crystal & space group & method & result \\
\hline
La3Pt4Si2 & C2/m & r2SCAN & unscreened plasma energy of free electrons 3.07 eV; least unscreened plasma energy over polarisations 2.26 eV; lowest plasmon 13.56 eV; plasmonic quality −ε1/ε2 at 633 nm 0.40; sunlight absorbed by an opaque piece 43 %; daylight through a 10 nm film 40 % \\
Ba2RuZn4 & I4/mmm & r2SCAN & bulk modulus 37 GPa \\
CeAuAl & Pnma & r2SCAN & magnetisation 0.21 T; spin polarisation at Fermi level 10 % \\
Pu2H2Br3Cl & P3m1 & r2SCAN+rVV10 & electron density of states mass 9.9 m_e; effective density of conduction states at 300 K 7.8e+20 per cm³; distance to the next conduction band of its spin 0.02 eV; hole density of states mass 23 m_e; effective density of valence states at 300 K 2.8e+21 per cm³; distance to the next valence band of its spin 0.03 eV \\
Zr2Fe5GaB2 & P4/mbm & r2SCAN & largest spin moment within a sphere 2.25 μB; best other order less best altermagnet -4.7 meV per magnetic atom \\
CsRhH4 & C2/c & r2SCAN & r2SCAN gap without the coupling 1.30 eV \\
KAsO3 & Pbcn & r2SCAN & mean electron effective mass 0.60 electron masses \\
Pd3CuGa4 & R3 & r2SCAN & volume 14 Å³ per atom \\
Ba2CdBiSb & Cmc21 & r2SCAN+rVV10 & electrons per atom (filled shells, Bi 6p) 4.8; band centre from the valence band top (filled shells, Bi 6p) -1.37 eV; electrons per atom (filled shells, Sb 5s) 1.8; band centre from the valence band top (filled shells, Sb 5s) -8.60 eV; electrons per atom (filled shells, Sb 5p) 4.8; band centre from the valence band top (filled shells, Sb 5p) -1.60 eV \\
Na3GaBr4 & Cmmm & r2SCAN+rVV10 & mean electron effective mass 0.58 electron masses \\
La3Pd5 & P-62m & r2SCAN & volume 22 Å³ per atom \\
Hf3PdPt2ZnIn2 & Amm2 & r2SCAN & colour CIELAB (L*) 78; colour CIELAB (a*) 1; colour CIELAB (b*) 1; colour CIELAB (C*) 2 \\